ordered Ta0.5Nb0.5VO5 (Pm), [010] axis strained uniaxially by -1%
functional: revPBE
theoretical Eg: 1.54 eV

Tb8Fe5B12 (Immm)
functional: PBE
formation energy: -0.17 eV/atom